Computed values

Formula & Space group & Functional & Result \\
\hline
Y3CuGeS7 & #173 & r²SCAN & V_zz at the Ge nucleus -1.87 ×10²¹ V/m²; Ge quadrupolar asymmetry parameter η_Q 0.00; Ge NQCC (absolute value) 8.87 MHz; highest zero-field quadrupole resonance frequency of the Ge nuclei 1.48 MHz \\
Ca3Pd8Cu & #160 & r²SCAN & V_zz at the Cu nucleus -0.81 ×10²¹ V/m²; Cu quadrupolar asymmetry parameter η_Q 0.00; Cu NQCC (absolute value) 4.29 MHz; highest zero-field quadrupole resonance frequency of the Cu nuclei 2.15 MHz \\
Fr2NaNpCl6 & Fm-3m & r²SCAN+U & V_zz at the Cl nucleus 2.87 ×10²¹ V/m²; Cl quadrupolar asymmetry parameter η_Q 0.07; Cl NQCC (absolute value) 5.67 MHz; highest zero-field quadrupole resonance frequency of the Cl nuclei 2.84 MHz \\
CsCaH2F & #123 & r²SCAN & V_zz at the Cs nucleus 0.065 ×10²¹ V/m²; Cs quadrupolar asymmetry parameter η_Q 0.00; Cs NQCC (absolute value) 0.0054 MHz; highest zero-field quadrupole resonance frequency of the Cs nuclei 0.0012 MHz; V_zz at the Ca nucleus -1.66 ×10²¹ V/m²; Ca quadrupolar asymmetry parameter η_Q 0.00 \\